DFT results

formula & system & functional & remark & ⁷¹Ga quadrupolar coupling constant C_Q [MHz] \\
\hline
amorphous InGaZnO4 & Ga atom (bonded to 4 O; 3.65 Å from the defect) at an O vacancy holding one H (charge -1; as H on metal; the missing O was bonded to 2 In and 1 Ga; nearest metals In at 1.9 Å, In at 2.5 Å, Ga at 3.1 Å, Ga at 3.7 Å and Ga at 3.8 Å) & HSE06 on r2SCAN geometries & such values missed their lab check; a learned potential made the glass; it may ionize in a larger cell; metals trap two of the electrons, and in HSE06 such forms are almost never as stable as charge +1 & -15.3 \\